Computed values

magnesium thioindate (Fd-3m), antisite In on the S sublattice
functional: HSE06
(3+/1+) defect level above the top of the valence band: 2.19 eV
(3+/1+) defect level below the bottom of the conduction band: 0.56 eV
(1+/1−) defect level above the top of the valence band: 2.36 eV
(1+/1−) defect level below the bottom of the conduction band: 0.39 eV
(1−/2−) defect level above the top of the valence band: 2.72 eV
(1−/2−) defect level below the bottom of the conduction band: 0.03 eV

ceria (ceric oxide), Co at an interstitial site
functional: HSE06
remark: further charges may be stable
(4+/3+) defect level above the top of the valence band: 0.36 eV
(4+/3+) defect level below the bottom of the conduction band: 3.15 eV
(3+/2+) defect level above the top of the valence band: 0.62 eV
(3+/2+) defect level below the bottom of the conduction band: 2.89 eV
(2+/1+) defect level above the top of the valence band: 3.16 eV
(2+/1+) defect level below the bottom of the conduction band: 0.35 eV

pentabismuth heptaoxide nitrate (P21/c), Sn dopant on a Bi site, site 4e at 0.3 0.56 0.41
functional: r2SCAN with HSE06 band edges
(1+/1−) defect level above the top of the valence band: 1.91 eV
(1+/1−) defect level below the bottom of the conduction band: 2.00 eV

laurionite-type barium hydroxide iodide, K dopant on a Ba site
functional: r2SCAN+rVV10 with HSE06 band edges
remark: further charges may be stable
acceptor ionization energy (0/1−): 1.17 eV
(0/1−) defect level below the bottom of the conduction band: 4.11 eV

InSiTe3 (P-31m), N on Te's site
functional: HSE06
acceptor ionization energy (0/1−): 0.02 eV
(0/1−) defect level below the bottom of the conduction band: 0.93 eV

diantimony trisulfide (C2/m), Sb interstitial
functional: r2SCAN+rVV10 with HSE06 band edges
remark: further charges may be stable
(3+/1+) defect level above the top of the valence band: 0.89 eV
(3+/1+) defect level below the bottom of the conduction band: 0.72 eV

diamond cubic elemental silicon, Pt at a substitutional site paired with Se at a substitutional site
functional: r²SCAN
(2+/1+) defect level above the top of the valence band: 0.12 eV
(1+/0) defect level above the top of the valence band: 0.50 eV

beta-plumbous oxide (Pbcm), Cl dopant on an O site
functional: r2SCAN+rVV10 with HSE06 band edges
remark: further charges may be stable
(1+/1−) defect level above the top of the valence band: 2.95 eV
(1+/1−) defect level below the bottom of the conduction band: 0.01 eV

GaAl2N3 (Cc), Mg dopant on a Ga site
functional: HSE06
remark: further charges may be stable
acceptor ionization energy (0/1−): 0.64 eV
(0/1−) defect level below the bottom of the conduction band: 3.93 eV

Sr2GeSe4 (Ama2), Sr vacancy, site 4b at 0.25 0.19 0.45
functional: HSE06
(0/2−) defect level above the top of the valence band: 0.85 eV
(0/2−) defect level below the bottom of the conduction band: 1.85 eV

NaP15 (P-1), S dopant on a P site, site 2i at 0.11 0.91 0.35
functional: HSE06
(1+/0) defect level above the top of the valence band: 1.75 eV
donor ionization energy (1+/0): 0.29 eV
acceptor ionization energy (0/1−): 1.76 eV
(0/1−) defect level below the bottom of the conduction band: 0.28 eV

SrCaZnP2 (Cmc21), H at an interstitial site
functional: r2SCAN with HSE06 band edges
(1+/1−) defect level above the top of the valence band: 0.74 eV
(1+/1−) defect level below the bottom of the conduction band: 0.26 eV